| Compound | Case | Method | Remark | Result |
|---|---|---|---|---|
| reaction NiCp(NO)* → Ni(cyclo[CCHCHCHCH])(NO)* + H* on Ni-terminated δ-Ni2Si(100) (axes b < a < c) precovered with 3.8 Cl per nm² | 1.05 nm² cell | rev-vdW-DF2 | this method missed its lab check on clean surfaces' barriers; the layer rearranges into a higher form than its reference, and a lower one may exist; no saddle was found on the path | barrier along the proposed path, relative to the gas-phase reactant -1.04 eV; change in peak energy of the proposed reaction pathway from the clean surface, both referenced to the gas phase 0.82 eV |
| the reaction Ru(dmbd)(CO)3* → Ru(dmbd)(CO)2* + CO* on Ru(10-15) precovered with 5.9 NH per nm² | 1.69 nm² cell, dmbd: 2,3-dimethylbutadiene | optB88-vdW//rev-vdW-DF2 | the same calculation in rev-vdW-DF2 missed its lab check on clean surfaces' barriers; the barrier may be far too high, as the path may not begin at the reactant's lowest pose; the layer rearranges into a higher form than its reference, and a lower one may exist; the search may have missed a lower arrangement of the layer; the barrier may be far too high, as the top wasn't joined to the reactant; no saddle, as the path falls straight to the products | barrier along the proposed path, relative to the gas-phase reactant -2.48 eV |
| the reaction Ru(C6H6)(chd)* → Ru(C6H6)* + chd* on Al-terminated RuAl(100) precovered with 1.9 CH3CH(CH2)CH3 per nm² | 1.61 nm² cell, chd: 1,3-cyclohexadiene | RPBE//rev-vdW-DF2 | no saddle, and the path may rise further | barrier along the proposed path, relative to the gas-phase reactant 4.27 eV |
| the reaction SiH4* → SiH3* + H* on Si-terminated MnP-type RhSi(011) (axes b < a < c) precovered with 4.4 PF3 per nm² | 1.58 nm² cell | optB88-vdW//rev-vdW-DF2 | the same calculation in rev-vdW-DF2 missed its lab check on clean surfaces' barriers; any barrier to entering the layer is left out; no saddle was found on the path | barrier along the proposed path, relative to the gas-phase reactant -0.26 eV |